BiTeS in C2/m, (001) surface, 22.5 Å film by BLYP (remark: doubtful: the gap is so narrow that the bands may be crossed or inverted) -> calculated smallest direct gap 0.125 eV
tetragonal H3NaO3Zn(110) surface in P42bc, no. 106, film thickness 7.6 Å by HSEsol -> calculated smallest direct gap 4.952 eV
orthorhombic N3WY(001) surface in Cmcm, no. 63, film thickness 12.0 Å by HSE06 -> calculated smallest direct gap 2.814 eV
triclinic CCsN4O2 in P-1, no. 2 by PBEsol -> calculated smallest direct gap 1.347 eV
SnSi3C2Ge2 in Fmm2, (110) surface, 12.3 Å film by HSE06 -> calculated smallest direct gap 0.699 eV
trigonal Al2Br3P3Si2 in P31m, no. 157, atomically thin sheet, thickness 1 layer by HSE06+D3 -> calculated smallest direct gap 3.391 eV
RbSbS2 in P-1, (001) surface, 11.5 Å film by HSE06 -> calculated smallest direct gap 2.693 eV
HfZr2S6 in P-3m1 by HSE06 -> calculated smallest direct gap 1.029 eV
tetragonal Al2BaTe4(101) surface in P4/nbm, no. 125, film thickness 13.1 Å by N12 -> calculated smallest direct gap 1.816 eV
orthorhombic CaN2Ti(100) surface in Pmmn, no. 59, film thickness 3.6 Å by r²SCAN -> calculated smallest direct gap 2.572 eV
tetragonal silver tetrabromomercurate (Ag2HgBr4) in I-42m, no. 121 by TASK -> calculated smallest direct gap 2.075 eV
monoclinic ordered CdSe0.5Te0.5(010) surface in Cm, no. 8, film thickness 4.5 Å by HSE06 -> calculated smallest direct gap 2.987 eV
monoclinic Hf3Pt2Se10 in C2/m, no. 12 by HSE06+D3 -> calculated smallest direct gap 1.277 eV
monoclinic ordered Mg0.5Cd0.5S0.5Se0.5 in Pm, no. 6 by HSE12 -> calculated smallest direct gap 2.830 eV
rhombohedral SSeSnZn in R3m, no. 160 by LDA -> calculated smallest direct gap 0.791 eV
orthorhombic In2MoO8Te(010) surface in Cmmm, no. 65, film thickness 10.4 Å by HSE06 (remark: doubtful: the cell's symmetry or starting geometry may have kept it from a lower structure) -> calculated smallest direct gap 0.622 eV
tetragonal CaCl2Cs2I2 in I4/mmm, no. 139 by HSE06 -> calculated smallest direct gap 5.371 eV, hole mass (harmonic mean over directions) 1.307 m_e
tetragonal Bi2HfMgNi2(110) surface in I-42d, no. 122, film thickness 4.4 Å by r²SCAN -> calculated smallest direct gap 0.285 eV
monoclinic gallium tantalate (GaTaO4) in C2/m, no. 12 by SCAN -> calculated smallest direct gap 4.387 eV
trigonal Cd2MgSe3(11-20) surface in P-3m1, no. 164, film thickness 7.9 Å by N12-SX -> calculated smallest direct gap 1.185 eV
rhombohedral PbTe2Zn in R3m, no. 160, atomically thin sheet, 2L by HSE06+D3 -> calculated smallest direct gap 1.667 eV
monoclinic CdRbSe2Tl(010) surface in C2/m, no. 12, film thickness 6.6 Å by HSE06 -> calculated smallest direct gap 2.353 eV
orthorhombic PdRb2Se2 in Immm, no. 71 by sX-LDA -> calculated smallest direct gap 2.091 eV
WMo2SSe5 in Cm, sheet, 2 layers by HSE06+D3 -> calculated smallest direct gap 1.855 eV
tetragonal Al3As2P(100) surface in I-4m2, no. 119, film thickness 6.0 Å by GW (G₀W₀@PBEsol) -> calculated smallest direct gap 1.653 eV
tetragonal Ba2FInO3(100) surface in P4/nmm, no. 129, film thickness 10.4 Å by PBEsol -> calculated smallest direct gap 1.782 eV
orthorhombic lead cyanamide (PbCN2) in Pnma, no. 62, atomically thin sheet, thickness 1 layer by HSE06 -> calculated smallest direct gap 3.231 eV
orthorhombic BeS2Zn(010) surface in Pmn21, no. 31, film thickness 21.7 Å by HSE06 -> calculated smallest direct gap 3.976 eV
monoclinic CuSbSe3Sn in P21/m, no. 11 by r²SCAN -> calculated smallest direct gap 0.661 eV
trigonal InSiTe3 in P-31m, no. 162, atomically thin sheet, thickness 1 layer by rev-vdW-DF2 -> calculated smallest direct gap 0.853 eV
K4NaAt5 in R-3m by r²SCAN -> calculated smallest direct gap 3.465 eV
HfSn2GeO8 in Cmmm by LAK -> calculated smallest direct gap 2.869 eV